First-principles data

At the r2SCAN with HSE06 band edges level, the Mg_Be defect in zinc-blende beryllium selenide [F-43m, #216] (optimal growth conditions for forming the defect) shows an energy of formation for net charge 0 with the electron chemical potential at the VBM of 0.81 eV.
At the r2SCAN with HSE06 band edges level, Zn vacancy in Mg2ZnO3 [P-3m1] (in the growth that favours it most) shows an energy of formation for net charge +2 with the electron chemical potential at the VBM of 3.63 eV, an energy of formation for net charge -1 with the electron chemical potential at the VBM of 4.58 eV and an energy of formation for net charge -2 with the electron chemical potential at the VBM of 5.71 eV.
At the r2SCAN with HSE06 band edges level, the Zn_W defect in wurtzite-derived Zn3WN4 (μi fixed by the host's decomposition phases) shows an energy of formation for net charge +2 with the electron chemical potential at the VBM of 3.83 eV, an energy of formation for net charge +1 with the electron chemical potential at the VBM of 5.34 eV, an energy of formation for net charge -1 with the electron chemical potential at the VBM of 8.86 eV, an energy of formation for net charge -2 with the electron chemical potential at the VBM of 10.59 eV, an energy of formation for net charge -3 with the electron chemical potential at the VBM of 12.92 eV and an energy of formation for net charge -4 with the electron chemical potential at the VBM of 15.80 eV.
At the r2SCAN with HSE06 band edges level, the V_Al defect in BaAl4O7 [Pmn21, #31] (4b site (0.25, 0.18, 0.47), under growth conditions most favorable to the defect) (remark: further charges may be stable) shows an energy of formation for net charge +2 with the electron chemical potential at the VBM of 2.15 eV, an energy of formation for net charge +1 with the electron chemical potential at the VBM of 3.01 eV, an energy of formation for net charge 0 with the electron chemical potential at the VBM of 4.95 eV, an energy of formation for net charge -1 with the electron chemical potential at the VBM of 7.09 eV, an energy of formation for net charge -2 with the electron chemical potential at the VBM of 10.11 eV and an energy of formation for net charge -3 with the electron chemical potential at the VBM of 12.84 eV.
At the r2SCAN with HSE06 band edges level, Zr on La's site in La2Zr2O7 [C2/m] (in the growth that favours it most) (remark: further charges may be stable) shows an energy of formation for net charge +1 with the electron chemical potential at the VBM of -3.83 eV, an energy of formation for net charge 0 with the electron chemical potential at the VBM of 1.02 eV, an energy of formation for net charge -1 with the electron chemical potential at the VBM of 6.94 eV, an energy of formation for net charge -2 with the electron chemical potential at the VBM of 12.74 eV and an energy of formation for net charge -3 with the electron chemical potential at the VBM of 18.49 eV.
At the r2SCAN with HSE06 band edges level, the Li_Sr defect in Li4SrP2 [R-3m, #166] (optimal growth conditions for forming the defect) shows an energy of formation for net charge 0 with the electron chemical potential at the VBM of 1.55 eV and an energy of formation for net charge -1 with the electron chemical potential at the VBM of 1.59 eV.
At the r2SCAN with HSE06 band edges level, the V_Te defect in Cu2MgSiTeSe3 [Cm, #8] (optimal growth conditions for forming the defect) (remark: further charges may be stable) shows an energy of formation for net charge +2 with the electron chemical potential at the VBM of 1.63 eV, an energy of formation for net charge +1 with the electron chemical potential at the VBM of 1.80 eV and an energy of formation for net charge 0 with the electron chemical potential at the VBM of 2.22 eV.
At the r2SCAN with HSE06 band edges level, the V_O defect in tetragonal lead titanate (1b site (0.5, 0.5, 0.84), under growth conditions most favorable to the defect) (remark: further charges may be stable) shows an energy of formation for net charge +2 with the electron chemical potential at the VBM of -2.13 eV and an energy of formation for net charge 0 with the electron chemical potential at the VBM of 2.73 eV.